crystal & symmetry & case & theory & remark & result & expt. \\
\hline
tetragonal Nb2Cr3 & I4/mmm & - & DFT (PBEsol) & - & mean density of states in a window of roughly ±0.2 eV centred on E_F 0.692 states/eV per atom & - \\
In5GaN4Sb2 & Pmm2 & - & DFT (PBEsol) & - & mean density of states in a window of roughly ±0.4 eV centred on E_F 0.166 states/eV per atom & - \\
rhombohedral MgTi3Ru4 & R-3m & biaxially strained by +1% in the (0001) plane & r²SCAN+SOC & - & volume per atom 14.6 Å3/atom & - \\
tetragonal SnGe2SiO8 & P-4 & - & DFT (r2SCAN) & - & E_form -1.99 eV atom⁻¹ & - \\
rhombohedral Mg6S3Se2Te & R3m & - & MACE-MPA-0 (machine-learned potential) & - & elastic stiffness coefficient c44 13.87 GPa; ν_H 0.347; polycrystalline longitudinal sound velocity 5.055 km s⁻¹; transverse wave speed c_T in a polycrystalline solid 2.450 km s⁻¹; elastic-constant Debye temperature T_D 275.3 K & - \\
monoclinic Zn2Si2PSb2As & C2 & +4.5% biaxial (001) strain at constant perpendicular cell length & r²SCANh & - & calculated VBM–CBM gap 0.82 eV & - \\
PtPd4Zn5 & P4/mmm & - & hybrid DFT (HSE06) & - & mean density of states in a window of roughly ±0.2 eV centred on E_F 0.216 states/eV per atom & - \\
MgLi2SiTe4 & I-42m & - & PET-MAD-S 1.6 (machine-learned potential) & - & volume per atom 30.2 Å3/atom & - \\
orthorhombic Au3NbTe4 & Imm2 & - & MVS & - & calculated VBM–CBM gap 0.00 eV & - \\
ZnS & P3m1 & - & DFT (r2SCAN) & - & electron band mass 0.20 mₑ & ZnS (phase not stated): electron mass 0.28 m_e (at Γ) \\
orthorhombic TeSeO4 & Ima2 & biaxially strained by -4.5% in the (100) plane & HSE06+BSE & - & lowest direct exciton binding energy 0.477 eV; E_opt (first bright exciton) 3.518 eV; refractive index at 589 nm including excitonic effects 2.405 & - \\
tetragonal V2RuNi3 & P4/mmm & - & DFT (r2SCAN) & without LO-TO splitting & highest optical phonon frequency at Γ 276 cm-1 & - \\
YAuCu4 & F-43m & - & hybrid DFT (HSE06) & - & mean density of states in a window of roughly ±0.2 eV centred on E_F 0.455 states/eV per atom & - \\
tetragonal TiCo4Ge3 & I4/mmm & - & DFT (r2SCAN) & - & transverse wave speed c_T in a polycrystalline solid 2.487 km s⁻¹; elastic-constant Debye temperature T_D 362.6 K & - \\
orthorhombic MoPtGa & Cmmm & uniaxial strain ε = -1% along [100] & DFT (r2SCAN) & - & longest Mo–neighbour distance in the first coordination sphere 2.942 angstrom; avg. transverse strain ε_T 0.475 % & - \\
orthorhombic CoPdNi3 & Imm2 & - & EAM (force field) & - & G_VRH 59.54 GPa; VRH Young's modulus 158.9 GPa; ν_H 0.335; polycrystalline longitudinal sound velocity 5.008 km s⁻¹; transverse wave speed c_T in a polycrystalline solid 2.496 km s⁻¹; elastic-constant Debye temperature T_D 365.6 K & - \\